DFT results

An O atom (bonded to 2 Ga and 1 Zn; 3.00 Å from the defect) at an O vacancy holding one H (charge +1; as H on metal; the missing O was bonded to 2 Ga and 2 Zn; nearest metals Zn at 1.8 Å, Zn at 2.0 Å, Ga at 2.5 Å, Zn at 3.0 Å and Ga at 3.0 Å) in Ga-Zn-O in the amorphous phase (Ga:Zn at. ratio 1:1) was studied in r2SCAN (remark: such values missed their lab check; a learned potential made the glass), where its ¹⁷O C_Q equals 4.59 MHz and its η (EFG) equals 0.15.